Computed values

Task: estimate the rev-vdW-DF2//r2SCAN+rVV10 result for the reaction [C4H7O]* + Mo(PhEt)2 → [C4H7O]Mo(PhEt)* + PhEt (Mo(PhEt)2 = bis(ethylbenzene)molybdenum) at a full inhibitor layer of butanal (bound by butanal → C4H7O* + ½ H2; 5.6 per nm²), less one molecule per cell, on pristine TiN(100) (slab cell with a surface area of 1.78 nm²) (remark: not checked against measurements; from a constrained structure, not a true saddle; the true top may be higher).
Answer: ETS − E(separated reactants) 0.80 eV and reaction barrier from the adsorbed state 1.57 eV

Task: estimate the HSE06-D3(BJ)//r2SCAN+rVV10 result for the reaction O-H* + Ru(tmm)(CO)3 → O-Ru(CO)3(tmm·H)* (Ru(tmm)(CO)3 = tricarbonyl(trimethylenemethane)ruthenium) at a full inhibitor layer of bis(dimethylamino)dimethylsilane (bound by SiMe2(NMe2)2 + H* → SiC4H12N* + C2H7N; 0.7 per nm²) on methylated amorphous SiO2 (a model of SiOCH), with 2.8 Si-CH3 and 1.4 OH per nm² (1.45 nm² cell) (remark: not checked against measurements; one patch of a glass that a learned potential made; the slab may have a lower form).
Answer: ETS − E(separated reactants) 1.33 eV, reaction barrier from the adsorbed state 2.00 eV, shift of the transition-state energy by the inhibitor, inhibited less uninhibited surface, each at its best site 0.89 eV and reaction energy with the products still adsorbed, referenced to the separated reactants 0.41 eV

Q: What does optB88-vdW//r2SCAN+rVV10 give for the reaction HfCp2Cl2 → Hf(C5H5)2Cl* + Cl* (HfCp2Cl2 = dichlorobis(cyclopentadienyl)hafnium) at a full inhibitor layer of (dimethylamino)trimethylsilane (bound by SiMe3(NMe2) → SiC5H14N* + ½ H2; 1.9 per nm²), less one molecule per cell, on bare ruthenium(0001) (slab cell with a surface area of 1.57 nm²) (remark: not checked against measurements; from a constrained structure, not a true saddle)?
A: The ETS − E(separated reactants) is -1.23 eV, the reaction barrier from the adsorbed state is 0.28 eV and the shift of the transition-state energy by the inhibitor, inhibited less uninhibited surface, each at its best site is 0.30 eV.

Q: What does RPBE//r2SCAN+rVV10 give for the reaction CH3O3S* + H2O → MeSO3H + OH* at a full inhibitor layer of methanesulfonic acid (bound by MeSO3H → CH3SO3* + ½ H2; 6.1 per nm²) on bare tungsten(110) (slab cell with a surface area of 1.48 nm²) (remark: r2SCAN+rVV10 missed its lab check on layers' densities and losses; a higher saddle may lie on the way; a lower path may exist; the top comes before the co-reactant splits)?
A: The ETS − E(separated reactants) is 1.29 eV.